Relaxed structures from a DFT study of Zn substituting for Ni at the (011) twin boundary in MnP-type NiSi

They can include metastable forms and reference structures, such as a clean host or a free molecule. Learned potentials proposed many of the starting structures, and made any amorphous part.

A periodic cell (Ni47Si48Zn), relaxed in r2SCAN:
96
Lattice="10.2221 0 0 0 10.034 0 0 0 11.1379" pbc="T T T"
Si 1.544 2.515 0.516
Si 6.638 2.512 0.526
Si 1.536 5.856 0.509
Si 6.651 5.856 0.507
Si 1.544 9.199 0.515
Si 6.638 9.2 0.526
Ni 5.043 0.841 1.098
Ni 10.156 0.84 1.097
Ni 5.046 4.191 1.096
Ni 10.156 4.19 1.097
Ni 5.046 7.523 1.096
Ni 10.156 7.526 1.096
Ni 2.498 0.839 1.774
Ni 7.601 0.839 1.787
Ni 2.492 4.186 1.779
Ni 7.599 4.189 1.778
Ni 2.492 7.526 1.778
Ni 7.599 7.522 1.778
Si 4.1 2.515 2.36
Si 9.206 2.517 2.359
Si 4.087 5.857 2.363
Si 9.204 5.856 2.365
Si 4.1 9.198 2.36
Si 9.206 9.195 2.359
Si 0.818 0.84 3.278
Si 5.922 0.84 3.293
Si 0.803 4.187 3.288
Si 5.911 4.191 3.289
Si 0.803 7.527 3.287
Si 5.911 7.523 3.288
Ni 2.416 2.521 3.865
Ni 7.515 2.551 3.865
Ni 2.408 5.858 3.878
Ni 7.524 5.857 3.884
Ni 2.417 9.194 3.865
Ni 7.514 9.164 3.865
Ni 4.97 2.505 4.562
Ni 10.085 2.498 4.559
Ni 4.97 5.856 4.56
Ni 10.077 5.856 4.564
Ni 4.971 9.208 4.562
Ni 10.085 9.213 4.559
Si 3.357 0.84 5.142
Si 8.375 0.84 5.054
Si 3.388 4.201 5.136
Si 3.388 7.514 5.136
Si 8.482 4.188 5.156
Si 8.482 7.526 5.156
Si 1.62 2.604 6.034
Si 1.619 9.11 6.035
Si 6.655 2.516 6.081
Si 1.524 5.857 6.075
Si 6.644 5.856 6.073
Si 6.655 9.196 6.081
Zn 10.182 0.841 6.6
Ni 5.041 0.84 6.663
Ni 5.051 4.178 6.667
Ni 10.159 4.161 6.671
Ni 5.051 7.537 6.668
Ni 10.159 7.553 6.67
Ni 2.446 0.84 7.32
Ni 7.631 0.839 7.333
Ni 2.504 4.218 7.357
Ni 7.591 4.201 7.353
Ni 2.504 7.495 7.356
Ni 7.591 7.51 7.352
Si 4.085 2.507 7.928
Si 4.115 5.856 7.94
Si 9.211 5.856 7.932
Si 4.085 9.207 7.928
Si 9.167 2.583 8.015
Si 9.166 9.129 8.014
Si 5.915 0.84 8.85
Si 0.818 4.191 8.87
Si 5.91 4.185 8.866
Si 0.818 7.522 8.869
Si 5.91 7.53 8.866
Si 0.853 0.841 8.969
Ni 2.418 2.529 9.45
Ni 2.417 9.187 9.449
Ni 7.494 2.511 9.473
Ni 2.418 5.857 9.453
Ni 7.52 5.858 9.451
Ni 7.494 9.204 9.473
Ni 4.964 2.509 10.131
Ni 4.968 5.856 10.136
Ni 10.077 5.856 10.131
Ni 4.963 9.204 10.131
Ni 10.073 2.524 10.156
Ni 10.073 9.188 10.155
Si 3.364 0.84 10.714
Si 8.463 0.84 10.736
Si 3.366 4.19 10.725
Si 8.47 4.19 10.726
Si 3.366 7.525 10.724
Si 8.47 7.524 10.726

A periodic cell (Ni79Si80Zn), relaxed in r2SCAN with the first 24 atoms held:
160
Lattice="5.111 6.4961 0 -5.111 6.4961 0 0 0 28.746" pbc="T T T"
Ni 1.278 2.086 0
Ni -1.278 2.733 0
Ni -1.278 5.334 0
Ni 3.833 5.334 0
Ni -3.833 5.981 0
Ni 1.278 5.981 0
Ni 1.278 8.582 0
Ni -1.278 9.229 0
Si -0.401 0.762 0.951
Si 0.401 4.01 0.951
Si -0.401 7.258 0.951
Si 0.401 10.507 0.951
Si -2.846 5.54 1.96
Si 2.265 5.54 1.96
Si -2.265 8.788 1.96
Si 2.846 8.788 1.96
Si -0.291 2.292 26.787
Si 0.291 5.54 26.787
Si -0.291 8.788 26.787
Si 0.291 12.036 26.787
Si -2.956 4.011 27.796
Si 2.155 4.01 27.796
Si -2.155 7.258 27.796
Si 2.956 7.258 27.796
Ni -1.219 4.211 2.679
Ni -3.894 7.461 2.68
Ni 1.217 7.461 2.681
Ni -1.219 10.707 2.68
Ni 1.314 3.664 3.068
Ni -1.319 6.911 3.066
Ni 3.793 6.911 3.066
Ni 1.315 10.159 3.066
Si -0.348 2.343 3.834
Si 0.342 5.593 3.831
Si -0.349 8.84 3.833
Si 0.344 12.088 3.832
Si -2.188 3.986 4.78
Si 2.923 3.986 4.782
Si -2.929 7.235 4.781
Si 2.183 7.234 4.781
Ni 1.237 2.688 5.578
Ni -1.247 5.937 5.576
Ni 3.867 5.936 5.576
Ni 1.236 9.184 5.574
Ni -1.321 2.101 5.912
Ni -3.798 5.349 5.909
Ni 1.311 5.347 5.906
Ni -1.321 8.597 5.912
Si 0.361 0.801 6.689
Si -0.374 4.051 6.686
Si 0.358 7.296 6.685
Si -0.371 10.546 6.686
Si 2.912 5.679 7.648
Si 2.189 8.929 7.647
Si -2.2 5.686 7.653
Si -2.919 8.929 7.652
Ni 1.229 4.379 8.409
Ni -1.243 7.631 8.433
Ni 3.865 7.628 8.42
Ni 1.232 10.874 8.416
Ni -1.328 3.8 8.766
Ni -3.802 7.046 8.773
Ni 1.309 7.042 8.763
Ni -1.318 10.294 8.767
Si 0.356 2.501 9.553
Si -0.368 5.742 9.552
Si 0.373 8.994 9.557
Si -0.364 12.241 9.553
Si 2.174 4.131 10.494
Si -2.933 4.154 10.508
Si -2.221 7.384 10.516
Si 2.873 7.395 10.495
Ni -1.243 9.321 11.244
Ni -1.26 2.841 11.27
Ni -3.884 6.084 11.328
Ni 1.228 6.066 11.303
Ni -1.339 5.507 11.636
Ni 3.749 5.488 11.617
Ni 1.313 2.273 11.666
Ni 1.323 8.777 11.676
Si -0.406 0.943 12.289
Si 0.288 4.196 12.405
Si -0.311 7.436 12.4
Si 0.264 10.687 12.413
Si -2.085 9.064 13.339
Si -2.916 5.642 13.394
Si 2.167 5.756 13.418
Si 2.964 8.978 13.409
Ni 1.277 3.748 14.373
Ni -1.255 4.421 14.357
Ni -1.316 7.065 14.374
Ni 3.87 7.065 14.373
Zn -3.834 7.699 14.374
Ni 1.276 7.653 14.372
Ni 1.277 10.228 14.374
Ni -1.303 10.917 14.389
Si 0.387 5.757 15.328
Si -0.411 8.978 15.337
Si -0.472 2.567 15.408
Si 0.358 12.138 15.353
Si -2.821 4.192 16.334
Si 2.266 4.197 16.342
Si 2.864 7.436 16.346
Si -2.151 7.441 16.458
Ni 1.241 2.274 17.08
Ni -1.195 5.489 17.13
Ni 3.893 5.508 17.111
Ni 1.23 8.778 17.07
Ni -3.785 6.084 17.419
Ni 1.325 6.066 17.444
Ni -1.314 2.825 17.503
Ni -1.297 9.337 17.477
Si -0.336 0.889 18.231
Si 0.376 10.651 18.239
Si 0.38 4.132 18.252
Si -0.319 7.396 18.252
Si -2.193 5.745 19.194
Si 2.922 5.743 19.195
Si -2.913 8.997 19.193
Si 2.181 8.995 19.189
Ni -1.238 3.798 19.979
Ni -3.866 7.046 19.973
Ni 1.246 7.043 19.984
Ni -1.229 10.296 19.98
Ni 1.325 4.379 20.337
Ni -1.311 7.628 20.326
Ni 3.797 7.631 20.314
Ni 1.322 10.874 20.33
Si 0.363 2.434 21.095
Si -0.357 5.679 21.099
Si 0.365 8.93 21.1
Si -0.356 12.183 21.094
Si -2.186 4.05 22.061
Si 2.929 4.051 22.061
Si -2.917 7.297 22.058
Si 2.197 7.296 22.062
Ni -1.235 2.102 22.834
Ni -3.869 5.349 22.838
Ni 1.244 5.348 22.841
Ni -1.236 8.597 22.834
Ni 1.317 2.688 23.169
Ni -1.312 5.937 23.171
Ni 3.801 5.937 23.17
Ni 1.318 9.184 23.173
Si 0.373 0.74 23.965
Si -0.368 3.986 23.965
Si 0.372 7.234 23.966
Si -0.368 10.482 23.967
Si -2.899 5.592 24.916
Si 2.213 5.592 24.916
Si -2.208 8.839 24.913
Si 2.904 8.84 24.914
Ni 1.241 3.664 25.679
Ni -1.238 6.911 25.681
Ni 3.874 6.911 25.681
Ni 1.241 10.159 25.681
Ni -1.336 4.211 26.067
Ni -3.773 7.461 26.067
Ni 1.338 7.461 26.066
Ni -1.337 10.707 26.067

A periodic cell (Ni79Si80Zn), relaxed in r2SCAN with the first 24 atoms held:
160
Lattice="5.111 6.4961 0 -5.111 6.4961 0 0 0 28.746" pbc="T T T"
Ni 1.278 2.086 0
Ni -1.278 2.733 0
Ni -1.278 5.334 0
Ni 3.833 5.334 0
Ni -3.833 5.981 0
Ni 1.278 5.981 0
Ni 1.278 8.582 0
Ni -1.278 9.229 0
Si -0.401 0.762 0.951
Si 0.401 4.01 0.951
Si -0.401 7.258 0.951
Si 0.401 10.507 0.951
Si -2.846 5.54 1.96
Si 2.265 5.54 1.96
Si -2.265 8.788 1.96
Si 2.846 8.788 1.96
Si -0.291 2.292 26.787
Si 0.291 5.54 26.787
Si -0.291 8.788 26.787
Si 0.291 12.036 26.787
Si -2.956 4.011 27.796
Si 2.155 4.01 27.796
Si -2.155 7.258 27.796
Si 2.956 7.258 27.796
Ni -1.218 4.21 2.677
Ni -3.892 7.459 2.682
Ni 1.218 7.458 2.679
Ni -1.217 10.708 2.682
Ni 1.318 3.663 3.067
Ni -1.316 6.909 3.066
Ni 3.796 6.91 3.066
Ni 1.317 10.158 3.066
Si -0.342 2.343 3.829
Si 0.345 5.59 3.829
Si -0.344 8.837 3.828
Si 0.348 12.087 3.831
Si -2.185 3.976 4.777
Si 2.929 3.98 4.78
Si -2.923 7.229 4.78
Si 2.184 7.226 4.779
Ni 1.247 2.684 5.582
Ni -1.24 5.928 5.575
Ni 3.872 5.927 5.569
Ni 1.238 9.177 5.574
Ni -1.314 2.089 5.897
Ni -3.789 5.34 5.909
Ni 1.313 5.341 5.906
Ni -1.314 8.588 5.906
Si 0.376 0.793 6.678
Si -0.377 4.038 6.678
Si 0.361 7.29 6.684
Si -0.364 10.539 6.695
Si 2.91 5.675 7.638
Si 2.193 8.922 7.641
Si -2.18 5.674 7.654
Si -2.891 8.929 7.65
Ni 1.227 4.367 8.39
Ni -1.231 7.615 8.444
Ni 3.882 7.631 8.383
Ni 1.255 10.864 8.424
Ni -1.317 3.789 8.774
Ni 1.308 7.03 8.763
Ni -3.763 7.051 8.765
Ni -1.309 10.308 8.792
Si -0.332 12.272 9.477
Si 0.353 2.48 9.552
Si -0.354 5.724 9.595
Si 0.365 8.987 9.559
Si 2.893 7.441 10.442
Si -2.897 4.132 10.524
Si 2.142 4.068 10.453
Si -2.191 7.361 10.537
Ni -1.231 2.813 11.325
Ni -3.899 6.048 11.319
Ni 1.292 6.036 11.325
Ni -1.237 9.317 11.316
Ni 1.364 2.266 11.646
Ni 1.352 8.71 11.636
Ni -1.331 5.51 11.698
Zn 3.746 5.469 11.744
Si 0.31 4.182 12.427
Si -0.279 7.421 12.426
Si 0.399 10.593 12.432
Si -0.213 1.021 12.511
Si -2.972 5.732 13.449
Si -2.165 8.98 13.441
Si 2.921 8.97 13.438
Si 2.075 5.741 13.552
Ni 1.263 3.756 14.417
Ni -1.287 4.399 14.373
Ni -1.29 7.02 14.382
Ni 3.818 7.007 14.394
Ni -3.836 7.653 14.441
Ni 1.271 10.265 14.437
Ni -1.305 10.895 14.442
Ni 1.262 7.663 14.453
Si -0.421 2.484 15.357
Si 0.347 5.727 15.387
Si -0.417 8.975 15.362
Si 0.381 12.221 15.365
Si -2.848 4.2 16.38
Si 2.254 4.2 16.376
Si -2.255 7.439 16.37
Si 2.853 7.445 16.373
Ni 1.213 2.272 17.086
Ni -1.228 5.516 17.13
Ni 3.886 5.52 17.11
Ni 1.213 8.769 17.092
Ni -1.321 2.824 17.48
Ni -3.8 6.079 17.476
Ni 1.308 6.075 17.479
Ni -1.322 9.321 17.476
Si -0.353 0.897 18.249
Si 0.35 4.137 18.248
Si 0.347 10.639 18.246
Si -0.354 7.396 18.253
Si 2.916 5.748 19.2
Si -2.198 5.751 19.211
Si -2.93 8.993 19.19
Si 2.181 8.994 19.193
Ni -1.246 3.798 19.987
Ni -3.879 7.048 19.991
Ni 1.235 7.047 19.99
Ni -1.246 10.294 19.986
Ni 1.312 4.382 20.329
Ni -1.324 7.635 20.332
Ni 3.788 7.633 20.329
Ni 1.311 10.878 20.33
Si 0.357 2.437 21.099
Si -0.366 5.685 21.1
Si 0.358 8.932 21.099
Si -0.368 12.18 21.098
Si -2.195 4.054 22.065
Si 2.916 4.054 22.065
Si -2.923 7.302 22.067
Si 2.188 7.302 22.066
Ni -1.242 2.107 22.837
Ni -3.876 5.354 22.839
Ni 1.236 5.354 22.839
Ni -1.242 8.603 22.838
Ni 1.312 2.693 23.174
Ni -1.317 5.94 23.175
Ni 3.793 5.941 23.174
Ni 1.311 9.189 23.174
Si 0.366 0.743 23.968
Si -0.373 3.99 23.968
Si 0.367 7.239 23.968
Si -0.373 10.487 23.969
Si -2.903 5.593 24.916
Si 2.209 5.593 24.916
Si -2.21 8.841 24.916
Si 2.901 8.841 24.915
Ni 1.238 3.664 25.682
Ni -1.24 6.912 25.683
Ni 3.871 6.912 25.683
Ni 1.238 10.16 25.682
Ni -1.338 4.213 26.069
Ni -3.774 7.461 26.068
Ni 1.337 7.461 26.069
Ni -1.338 10.709 26.069

A periodic cell (Ni79Si80Zn), relaxed in r2SCAN with the first 24 atoms held:
160
Lattice="5.111 6.4961 0 -5.111 6.4961 0 0 0 28.746" pbc="T T T"
Ni 1.278 2.086 0
Ni -1.278 2.733 0
Ni -1.278 5.334 0
Ni 3.833 5.334 0
Ni -3.833 5.981 0
Ni 1.278 5.981 0
Ni 1.278 8.582 0
Ni -1.278 9.229 0
Si -0.401 0.762 0.951
Si 0.401 4.01 0.951
Si -0.401 7.258 0.951
Si 0.401 10.507 0.951
Si -2.846 5.54 1.96
Si 2.265 5.54 1.96
Si -2.265 8.788 1.96
Si 2.846 8.788 1.96
Si -0.291 2.292 26.787
Si 0.291 5.54 26.787
Si -0.291 8.788 26.787
Si 0.291 12.036 26.787
Si -2.956 4.011 27.796
Si 2.155 4.01 27.796
Si -2.155 7.258 27.796
Si 2.956 7.258 27.796
Ni -1.217 4.212 2.68
Ni -3.894 7.459 2.679
Ni 1.218 7.459 2.679
Ni -1.219 10.708 2.682
Ni 1.317 3.663 3.066
Ni -1.316 6.91 3.066
Ni 3.793 6.911 3.068
Ni 1.315 10.159 3.064
Si -0.346 2.343 3.832
Si 0.346 5.591 3.833
Si -0.349 8.839 3.833
Si 0.343 12.088 3.831
Si -2.184 3.982 4.778
Si 2.924 3.989 4.783
Si -2.924 7.234 4.777
Si 2.184 7.233 4.78
Ni 1.241 2.687 5.574
Ni -1.243 5.933 5.574
Ni 3.868 5.937 5.585
Ni 1.238 9.185 5.567
Ni -1.315 2.1 5.909
Ni -3.796 5.344 5.906
Ni 1.314 5.347 5.914
Ni -1.321 8.598 5.913
Si 0.378 0.802 6.681
Si -0.363 4.046 6.69
Si 0.365 7.301 6.682
Si -0.364 10.543 6.686
Si -2.218 5.686 7.635
Si 2.182 8.93 7.641
Si 2.906 5.673 7.657
Si -2.927 8.938 7.657
Ni -1.244 7.638 8.421
Ni 3.877 7.621 8.383
Ni 1.235 10.873 8.439
Ni 1.231 4.386 8.454
Ni -1.329 3.779 8.76
Ni -3.798 7.051 8.779
Ni 1.307 7.054 8.776
Ni -1.308 10.287 8.768
Si -0.441 5.742 9.478
Si 0.349 2.491 9.581
Si 0.37 9 9.576
Si -0.369 12.242 9.567
Si 2.232 4.052 10.499
Si -2.904 4.165 10.529
Si -2.2 7.407 10.524
Si 2.992 7.474 10.462
Ni -1.242 2.857 11.314
Ni -3.864 6.084 11.311
Zn 1.23 6.129 11.303
Ni -1.22 9.332 11.324
Ni 3.742 5.538 11.649
Ni 1.334 2.271 11.692
Ni -1.285 5.559 11.657
Ni 1.337 8.78 11.682
Si -0.304 0.945 12.419
Si 0.288 10.721 12.427
Si 0.212 4.122 12.54
Si -0.359 7.536 12.483
Si -2.94 5.725 13.428
Si 2.955 8.979 13.439
Si -2.166 8.985 13.468
Si 2.201 5.66 13.556
Ni -1.283 6.991 14.419
Ni 3.846 7.011 14.395
Ni -3.832 7.642 14.392
Ni 1.281 7.634 14.368
Ni 1.281 10.261 14.382
Ni 1.283 3.736 14.453
Ni -1.284 4.392 14.456
Ni -1.252 10.878 14.466
Si -0.404 2.456 15.365
Si 0.397 5.732 15.377
Si -0.371 8.95 15.364
Si 0.415 12.224 15.352
Si -2.867 4.183 16.37
Si 2.26 4.205 16.4
Si -2.267 7.446 16.366
Si 2.846 7.43 16.36
Ni 1.218 2.276 17.094
Ni -1.228 5.515 17.089
Ni 3.905 5.517 17.104
Ni 1.224 8.752 17.115
Ni -1.32 2.821 17.47
Ni -3.794 6.07 17.47
Ni 1.317 6.073 17.491
Ni -1.308 9.317 17.47
Si -0.346 0.894 18.243
Si 0.341 4.141 18.246
Si -0.356 7.384 18.248
Si 0.356 10.633 18.249
Si -2.19 5.743 19.191
Si 2.929 5.748 19.199
Si -2.921 8.993 19.191
Si 2.192 8.992 19.203
Ni -1.239 3.797 19.988
Ni -3.869 7.044 19.986
Ni 1.241 7.043 19.987
Ni -1.239 10.293 19.985
Ni 1.317 4.383 20.324
Ni -1.319 7.628 20.326
Ni 3.797 7.631 20.326
Ni 1.319 10.876 20.331
Si 0.365 2.435 21.096
Si -0.363 5.683 21.097
Si 0.361 8.929 21.098
Si -0.36 12.179 21.099
Si -2.19 4.052 22.066
Si 2.921 4.053 22.063
Si -2.919 7.3 22.064
Si 2.194 7.301 22.064
Ni -1.237 2.105 22.837
Ni -3.871 5.353 22.838
Ni 1.24 5.354 22.835
Ni -1.238 8.6 22.837
Ni 1.315 2.692 23.172
Ni -1.314 5.94 23.173
Ni 3.798 5.939 23.174
Ni 1.315 9.187 23.173
Si 0.37 0.742 23.967
Si -0.368 3.99 23.967
Si 0.37 7.238 23.967
Si -0.369 10.485 23.967
Si -2.901 5.593 24.915
Si 2.21 5.593 24.915
Si -2.209 8.84 24.914
Si 2.902 8.841 24.915
Ni 1.24 3.664 25.682
Ni -1.239 6.912 25.682
Ni 3.872 6.912 25.682
Ni 1.24 10.16 25.681
Ni -1.337 4.212 26.068
Ni -3.773 7.46 26.068
Ni 1.338 7.46 26.067
Ni -1.337 10.709 26.067

A periodic cell (Ni79Si80Zn), relaxed in r2SCAN with the first 24 atoms held:
160
Lattice="5.111 6.4961 0 -5.111 6.4961 0 0 0 28.746" pbc="T T T"
Ni 1.278 2.086 0
Ni -1.278 2.733 0
Ni -1.278 5.334 0
Ni 3.833 5.334 0
Ni -3.833 5.981 0
Ni 1.278 5.981 0
Ni 1.278 8.582 0
Ni -1.278 9.229 0
Si -0.401 0.762 0.951
Si 0.401 4.01 0.951
Si -0.401 7.258 0.951
Si 0.401 10.507 0.951
Si -2.846 5.54 1.96
Si 2.265 5.54 1.96
Si -2.265 8.788 1.96
Si 2.846 8.788 1.96
Si -0.291 2.292 26.787
Si 0.291 5.54 26.787
Si -0.291 8.788 26.787
Si 0.291 12.036 26.787
Si -2.956 4.011 27.796
Si 2.155 4.01 27.796
Si -2.155 7.258 27.796
Si 2.956 7.258 27.796
Ni -1.219 4.211 2.679
Ni -3.894 7.46 2.68
Ni 1.217 7.46 2.679
Ni -1.219 10.708 2.682
Ni 1.314 3.663 3.066
Ni -1.318 6.911 3.066
Ni 3.793 6.911 3.067
Ni 1.314 10.159 3.066
Si -0.348 2.344 3.833
Si 0.343 5.593 3.832
Si -0.349 8.839 3.835
Si 0.344 12.089 3.833
Si -2.191 3.988 4.78
Si 2.921 3.988 4.782
Si -2.928 7.236 4.781
Si 2.181 7.236 4.78
Ni 1.236 2.689 5.576
Ni -1.246 5.938 5.574
Ni 3.864 5.938 5.575
Ni 1.236 9.185 5.576
Ni -1.323 2.102 5.911
Ni -3.799 5.352 5.91
Ni 1.311 5.351 5.91
Ni -1.322 8.599 5.915
Si 0.357 0.802 6.687
Si -0.372 4.051 6.682
Si 0.357 7.298 6.689
Si -0.37 10.548 6.684
Si -2.199 5.685 7.649
Si 2.908 5.68 7.65
Si -2.927 8.926 7.653
Si 2.188 8.93 7.65
Ni 1.225 4.378 8.418
Ni -1.245 7.629 8.429
Ni 3.862 7.625 8.425
Ni 1.233 10.881 8.421
Ni -1.323 3.795 8.762
Ni -3.808 7.042 8.768
Ni 1.307 7.043 8.77
Ni -1.327 10.293 8.757
Si 0.366 9.001 9.543
Si 0.35 2.495 9.554
Si -0.372 5.74 9.559
Si -0.385 12.237 9.557
Si -2.907 4.141 10.501
Si 2.176 4.149 10.5
Si -2.223 7.382 10.504
Si 2.897 7.387 10.511
Ni -1.257 9.338 11.238
Ni -1.247 2.82 11.295
Ni -3.892 6.067 11.269
Ni 1.23 6.073 11.306
Ni 1.315 2.267 11.648
Ni 1.344 8.778 11.647
Ni -1.347 5.51 11.655
Ni 3.755 5.516 11.662
Si -0.321 7.486 12.295
Si -0.311 0.939 12.397
Si 0.283 4.19 12.416
Si 0.264 10.67 12.39
Si -2.18 9.051 13.339
Si -3.028 5.639 13.352
Si 2.141 5.734 13.426
Si 2.943 8.953 13.421
Ni -3.817 7.625 14.302
Ni 1.277 3.741 14.386
Ni -1.279 4.395 14.372
Zn -1.279 6.949 14.373
Ni 3.832 7.005 14.374
Ni 1.259 7.625 14.442
Ni 1.277 10.236 14.362
Ni -1.279 10.896 14.373
Si -0.389 2.457 15.326
Si 0.413 12.231 15.32
Si 0.47 5.639 15.394
Si -0.377 9.051 15.407
Si -2.84 4.191 16.33
Si 2.864 7.436 16.35
Si 2.29 4.175 16.357
Si -2.236 7.487 16.451
Ni 1.21 2.284 17.099
Ni -1.21 5.511 17.092
Ni 3.91 5.517 17.085
Ni 1.239 8.765 17.098
Ni -3.787 6.074 17.44
Ni -1.31 2.821 17.452
Ni 1.335 6.068 17.478
Ni -1.3 9.339 17.509
Si -0.343 0.892 18.235
Si 0.35 4.142 18.246
Si -0.334 7.384 18.243
Si 0.378 10.647 18.246
Si -2.185 5.741 19.188
Si 2.939 5.742 19.189
Si -2.923 9.001 19.203
Si 2.204 8.992 19.192
Ni -1.233 3.796 19.985
Ni -3.863 7.044 19.977
Ni 1.252 7.043 19.978
Ni -1.229 10.293 19.989
Ni 1.322 4.386 20.325
Ni -1.311 7.629 20.318
Ni 3.804 7.626 20.322
Ni 1.329 10.875 20.329
Si 0.367 2.435 21.096
Si -0.358 5.686 21.098
Si 0.37 8.927 21.094
Si -0.353 12.176 21.097
Si -2.184 4.051 22.065
Si 2.924 4.052 22.062
Si -2.913 7.298 22.058
Si 2.197 7.298 22.06
Ni -1.233 2.102 22.836
Ni -3.867 5.351 22.837
Ni 1.243 5.352 22.837
Ni -1.234 8.6 22.832
Ni 1.319 2.689 23.171
Ni -1.311 5.938 23.173
Ni 3.801 5.939 23.171
Ni 1.319 9.185 23.171
Si 0.374 0.74 23.967
Si -0.365 3.988 23.967
Si 0.372 7.237 23.966
Si -0.365 10.484 23.965
Si -2.899 5.592 24.916
Si 2.212 5.593 24.915
Si -2.207 8.839 24.912
Si 2.904 8.84 24.913
Ni 1.242 3.663 25.681
Ni -1.237 6.911 25.681
Ni 3.874 6.912 25.68
Ni 1.241 10.159 25.681
Ni -1.336 4.211 26.067
Ni -3.772 7.46 26.068
Ni 1.339 7.46 26.067
Ni -1.336 10.708 26.065

A slab (Ni79Si80Zn), relaxed in r2SCAN with the first 24 atoms held:
160
Lattice="5.111 6.4961 0 -5.111 6.4961 0 0 0 40.47" pbc="T T F"
Si -0.293 2.347 19.711
Si 0.298 5.595 19.711
Si -0.293 8.843 19.711
Si 0.298 12.091 19.711
Si -2.95 4.055 20.719
Si 2.161 4.055 20.719
Si -2.156 7.303 20.719
Si 2.955 7.303 20.719
Ni 1.278 2.13 21.662
Ni -1.276 2.772 21.68
Ni -1.273 5.379 21.662
Ni 3.838 5.378 21.662
Ni -3.829 6.02 21.68
Ni 1.282 6.02 21.68
Ni 1.278 8.627 21.662
Ni -1.276 9.268 21.68
Si -0.399 0.802 22.62
Si 0.404 4.05 22.62
Si -0.399 7.298 22.62
Si 0.404 10.546 22.62
Si -2.842 5.568 23.636
Si 2.269 5.568 23.636
Si -2.263 8.816 23.636
Si 2.848 8.816 23.636
Si -1.955 9.085 6.247
Si -2.912 5.502 6.291
Si 2.189 5.719 6.54
Si 2.99 8.944 6.523
Zn -3.871 7.712 6.905
Ni 1.308 3.735 7.221
Ni -1.39 7.006 7.223
Ni 3.886 7.014 7.325
Ni 1.277 10.199 7.338
Ni -1.347 4.397 7.523
Ni -1.327 10.9 7.522
Ni 1.365 7.636 7.567
Si 0.314 5.714 8.165
Si -0.415 8.906 8.186
Si 0.404 12.176 8.185
Si -0.314 2.515 8.283
Si 2.216 4.182 9.222
Si -2.862 4.221 9.277
Si -2.228 7.428 9.262
Si 2.917 7.492 9.279
Ni 3.877 5.53 9.991
Ni 1.22 8.793 9.999
Ni 1.241 2.272 10.071
Ni -1.205 5.51 10.06
Ni -3.798 6.103 10.331
Ni 1.309 6.104 10.289
Ni -1.314 9.341 10.338
Ni -1.297 2.862 10.396
Si -0.349 0.904 11.127
Si 0.392 4.174 11.149
Si -0.346 7.413 11.122
Si 0.343 10.669 11.12
Si -2.194 5.816 12.103
Si 2.901 5.803 12.063
Si -2.909 9.068 12.121
Si 2.186 9.065 12.086
Ni -1.24 3.874 12.881
Ni -3.87 7.112 12.879
Ni 1.243 7.116 12.876
Ni -1.234 10.368 12.882
Ni 1.326 4.46 13.234
Ni -1.309 7.705 13.21
Ni 3.794 7.7 13.195
Ni 1.311 10.95 13.207
Si 0.36 2.509 14.001
Si -0.359 5.759 14.003
Si 0.366 9.005 13.999
Si -0.367 12.257 13.995
Si -2.195 4.121 14.959
Si 2.921 4.116 14.969
Si -2.909 7.366 14.96
Si 2.2 7.363 14.959
Ni -1.238 2.173 15.732
Ni -3.872 5.422 15.735
Ni 1.242 5.42 15.743
Ni -1.234 8.666 15.743
Ni 1.316 2.751 16.087
Ni -1.313 6.001 16.087
Ni 3.799 6.001 16.085
Ni 1.319 9.25 16.082
Si 0.367 0.806 16.876
Si -0.365 4.053 16.876
Si 0.37 7.302 16.877
Si -0.362 10.55 16.877
Si -2.904 5.648 17.825
Si 2.209 5.649 17.827
Si -2.202 8.897 17.828
Si 2.908 8.895 17.822
Ni 1.242 3.717 18.6
Ni -1.238 6.965 18.6
Ni 3.874 6.965 18.602
Ni 1.243 10.213 18.601
Ni -1.333 4.269 18.978
Ni -3.773 7.519 18.978
Ni 1.339 7.519 18.98
Ni -1.333 10.767 18.979
Ni -1.215 4.238 24.355
Ni -3.89 7.486 24.354
Ni 1.221 7.486 24.355
Ni -1.215 10.734 24.355
Ni 1.318 3.692 24.743
Ni -1.312 6.94 24.744
Ni 3.799 6.94 24.744
Ni 1.318 10.188 24.744
Si -0.339 2.37 25.515
Si 0.346 5.619 25.515
Si -0.34 8.867 25.515
Si 0.346 12.115 25.515
Si -2.186 4.018 26.464
Si 2.925 4.018 26.464
Si -2.919 7.266 26.464
Si 2.191 7.266 26.464
Ni 1.244 2.715 27.267
Ni -1.238 5.963 27.267
Ni 3.873 5.963 27.267
Ni 1.244 9.211 27.267
Ni -1.315 2.132 27.596
Ni -3.79 5.38 27.596
Ni 1.321 5.38 27.596
Ni -1.315 8.628 27.596
Si 0.357 0.827 28.376
Si -0.351 4.075 28.376
Si 0.357 7.323 28.376
Si -0.351 10.571 28.376
Si -2.192 5.676 29.345
Si 2.919 5.676 29.345
Si -2.913 8.924 29.345
Si 2.198 8.924 29.345
Ni 1.252 4.366 30.13
Ni -1.246 7.614 30.131
Ni 3.865 7.614 30.131
Ni 1.252 10.862 30.13
Ni -1.32 3.785 30.439
Ni -3.785 7.033 30.439
Ni 1.326 7.034 30.439
Ni -1.32 10.282 30.438
Si 0.34 2.474 31.209
Si -0.334 5.721 31.209
Si 0.34 8.97 31.21
Si -0.334 12.218 31.209
Si -2.898 3.955 32.261
Si 2.213 3.955 32.261
Si -2.207 7.203 32.261
Si 2.904 7.203 32.261
Ni -1.206 2.643 32.952
Ni -3.9 5.891 32.952
Ni 1.211 5.891 32.953
Ni -1.206 9.139 32.952
Ni 1.279 2.009 33.189
Ni -1.272 5.257 33.188
Ni 3.839 5.257 33.188
Ni 1.279 8.505 33.189
Si -0.4 0.707 33.964
Si 0.406 3.955 33.965
Si -0.4 7.203 33.964
Si 0.406 10.451 33.965
